First-principles data

Calculations on the PbCuF4 (010) surface (space group C2/m, no. 12) (11.5 Å thick film) with hybrid DFT (HSE06) yield a calculated energy gap of 3.17 eV.
With B1WC, we obtain for Be3ZnSeTe3 (space group Pmm2, no. 25) a calculated energy gap of 2.25 eV.
Calculations on the Sc2Ga3AlN6 (100) surface (space group C2/m, no. 12) (9.1 Å thick film) with HISS+SOC yield a calculated energy gap of 2.79 eV.
Calculations on BiAlTe3 (space group P2_1/m, no. 11) with hybrid DFT (HSE06) yield a calculated energy gap of 0.65 eV.
Calculations on Au8AgZn6 (space group R-3, no. 148) with DFT-PBEsol yield a calculated energy gap of 0.00 eV.
With hybrid DFT (HSE06), we obtain for cadmium hafnate (space group R-3, no. 148) a calculated energy gap of 4.58 eV.
Calculations on FeZn2 (space group Cmcm, no. 63) with DFT-PBEsol yield a calculated energy gap of 0.00 eV.
Calculations on the Na2Cu2ZrS4 (001) surface (space group C2/m, no. 12) (6.5 Å thick film) with HSE12s yield a calculated energy gap of 1.05 eV.
Calculations on the Ta4WMo (110) surface (space group P4/mmm, no. 123) (9.1 Å thick film) with hybrid DFT (HSE06) yield a calculated energy gap of 0.00 eV.
With r²SCAN+D3(BJ)-ATM+SOC, we obtain for the HfPdAgAl (110) surface (space group F-43m, no. 216) (9.1 Å thick film) a calculated energy gap of 0.00 eV.
With r²SCAN+D3(BJ), we obtain for a sheet of SiS (space group Cmc21) (1 layer) a calculated energy gap of 0.50 eV.
Calculations on the Ir8Pt (100) surface (space group I4/mmm, no. 139) (16.3 Å thick film) with hybrid DFT (HSE06) yield a calculated energy gap of 0.00 eV.
With HSEsol, we obtain for the (110) surface of BeZnSe2 (space group Pmn21) (10.2 Å film) a calculated energy gap of 2.43 eV.
Calculations on the (11-20) surface of VFeSb (space group P63/mmc) (4.3 Å film) with DFT-PBEsol (remark: doubtful) yield a calculated energy gap of 0.00 eV.
Calculations on the Sc2SnO2 (100) surface (space group I4/mmm, no. 139) (7.1 Å thick film) with DFT (LDA) yield a calculated energy gap of 0.00 eV.
With DFT (r2SCAN), we obtain for the Ga2SiSe (110) surface (space group I-42d, no. 122) (6.0 Å thick film) a calculated energy gap of 0.44 eV.